When PdAuSe₂ in R3̄m, rhombohedral is calculated with r²SCAN, the V_zz(Au) is -36.0 ×10²¹ V/m², the electric field gradient asymmetry η at the gold nucleus is 0.00, the magnitude of the Au quadrupole coupling constant is 476 MHz and the highest pure quadrupole resonance frequency of gold is 238 MHz. When a vacancy of O next to a vacancy of O in θ-Al2O3 in C2/m is calculated with HSE (remark: at or just beyond a band edge in HSE06), the (−/2−) CTL above the VBM is 6.81 eV and the (−/2−) CTL below the CBM is -0.24 eV. We ran r²SCAN on KAlP₄O₁₂ in C2/m, monoclinic (600 K) and found that its median mean free path of heat-carrying phonons is 1.5 nm and its κ-weighted median phonon relaxation time is 0.70 ps. We ran r²SCAN + SOC on NiCu in Pmma and found that its magnetocrystalline energy is 0.018 meV per magnetic atom. When Sc₃HfZr₄ in Pmm2, orthorhombic is calculated with r²SCAN, the energy above the hull (EAH) is 75 meV atom⁻¹. When Gd2W4O15 in P21/c (at 300 K) is calculated with r²SCAN, the lattice thermal conductivity (k_L) is 1.3 W/m·K, the lattice thermal conductivity κ_pure of isotopically pure material is 1.3 W/m·K, the phonon thermal conductivity for a grain size of 100 nm is 1.1 W/m·K, the phonon thermal diffusivity is 0.70 mm²/s and the heat-capacity-weighted relative anharmonic linewidth (% of phonon frequency) is 3.1. When KFeUS₃ in Cmcm, orthorhombic is calculated with r²SCAN, the K 3p orbital occupancy per atom is 6.0, the normalized first moment of the occupied K 3p projected density of states about E_F is -14.71 eV, the Fe 3d orbital occupancy per atom is 6.5, the normalized first moment of the occupied Fe 3d projected density of states about E_F is -2.85 eV, the U 6d orbital occupancy per atom is 2.6 and the U 5f orbital occupancy per atom is 3.0. When Fe(N2H5)2(SO4)2 in P-1 is calculated with r²SCAN+U+rVV10, the u_rms of Fe along c at 298 K is 0.100 Å and the u_rms of N along c at 298 K is 0.109 Å. We ran r²SCAN on gold-197 Mössbauer spectra of FeAu₂ScO₆ in C2/c, monoclinic and found that its QS(Au) is -1.32 mm/s, its V_zz(Au) is -11.1 ×10²¹ V/m² and its electric field gradient asymmetry η at the gold nucleus is 0.86. We ran r²SCAN+U on Mg₂FeIrO₆ in R3, rhombohedral and found that its rms atomic displacement of magnesium per Cartesian direction at 298 K is 0.072 Å, its rms atomic displacement of iron per Cartesian direction at 298 K is 0.065 Å, its rms atomic displacement of iridium per Cartesian direction at 298 K is 0.051 Å and its rms atomic displacement of oxygen per Cartesian direction at 298 K is 0.072 Å. We ran r²SCAN+rVV10 shifted to the HSE06 gap on Na₃PaPu₃Te₈ in R3̄m, rhombohedral and found that its energy at which direct absorption first reaches 10 per micrometre is 2.93 eV. When LaHg2 in P6/mmm is calculated with r²SCAN, the V_zz(Hg) is 30.9 ×10²¹ V/m² and the electric field gradient asymmetry η at the mercury nucleus is 0.00. We ran r²SCAN on Fe₃Ir in P4/mmm, tetragonal and found that its V_zz(Ir) is 4.48 ×10²¹ V/m², its electric field gradient asymmetry η at the iridium nucleus is 0.00, its magnitude of the Ir quadrupole coupling constant is 88.4 MHz and its highest pure quadrupole resonance frequency of iridium is 44.2 MHz. When iron replacing calcium in Sr₂CaO₃ in P3̄m1, trigonal is calculated with r²SCAN with HSE06 band edges, the classical NMP hole-capture barrier (initial charge state 0) is 0.52 eV. We ran r²SCAN+rVV10 shifted to the HSE06 gap on C₁₅H₁₅F₂N₃O₄S in P1̄, triclinic and found that its ν_d is 6.0. When MgHgS2 in P3m1 is calculated with r²SCAN, the V_zz(Hg) is -1.65 ×10²¹ V/m² and the electric field gradient asymmetry η at the mercury nucleus is 0.00.